La₈RhGa₂ (C2/m)
functional: r2SCAN
bare intraband plasma frequency ħω_p: 2.22 eV
lowest principal unscreened plasma frequency: 2.13 eV
first (lowest) plasmon energy: 10.78 eV
−ε1/ε2 at 633 nm: 0.25
total solar absorptance of an opaque surface: 36 %
VLT (10 nm film): 19 %

Cu₂HgSiSe₂S₂ (Fmm2)
functional: r2SCAN
single-crystal elastic constant C44: 34.7 GPa
single-crystal elastic constant C55: 35.4 GPa
single-crystal elastic constant C66: 17.4 GPa

ScPaTe₄ (P2/m)
functional: HSE06
calculated smallest direct gap: 1.59 eV
calculated band-gap energy (incl. SOC): 1.32 eV
calculated smallest same-k valence-to-conduction gap with SOC: 1.46 eV

Sc5CoZn4 (P4/mmm)
functional: r2SCAN
bare intraband plasma frequency ħω_p: 4.05 eV
lowest principal unscreened plasma frequency: 3.34 eV
first (lowest) plasmon energy: 13.49 eV
total solar absorptance of an opaque surface: 49 %
VLT (10 nm film): 31 %
hyperbolic bandwidth: 0.00 eV

V₁₂ZnAl₃ (Pmmm)
functional: r2SCAN
total magnetic moment per atom: 0.5 Bohr magnetons per atom

CsSmZnTe₃ (Cmcm)
functional: r²SCAN+rVV10 shifted to the HSE06 gap
remark: 4f levels left out
calculated onset energy in excess of the band gap Eg: 0.16 eV
optical absorption edge at 10 μm⁻¹ (direct transitions only): 2.74 eV
absorption coefficient at 589 nm from direct transitions: 0.061 per μm
limiting efficiency of a 0.5-micrometre-thick solar cell based on the direct absorption spectrum: 16.9 %

Zr₃IrPd₂ (Cmmm)
functional: r2SCAN
reflectivity for light of wavelength 450 nm: 41 %
reflectivity for light of wavelength 550 nm: 49 %
reflectivity for light of wavelength 633 nm: 59 %
reflectivity for light of wavelength 650 nm: 61 %

Sr₂IrAuC (P4/mmm)
functional: r2SCAN
E_form: -0.5 eV atom⁻¹

Ti3SiC (Cmcm)
functional: r2SCAN
DOS at EF: 0.61 per eV per atom

Zr2V4Zn3C3 (C2/c)
functional: r2SCAN
plasma frequency ωp: 1.89 eV
rms band velocity at the Fermi level: 2.02 ×10⁵ m/s
interconnect figure of merit ρλ: 30.0 ×10⁻¹⁶ Ω m²
smallest principal plasma frequency: 1.72 eV
ħω_p (max): 2.14 eV
ρλ along the most favorable axis: 24.1 ×10⁻¹⁶ Ω m²

Na₂LiLaCl₆ (R3)
functional: r²SCAN+rVV10
La quadrupolar coupling constant CQ (absolute value): 10.4 MHz
highest-frequency La NQR line: 2.23 MHz

NaSbPo₂ (C2/c)
functional: HSE06
calculated smallest direct gap: 0.14 eV
calculated band-gap energy (incl. SOC): 0.07 eV
calculated smallest same-k valence-to-conduction gap with SOC: 0.11 eV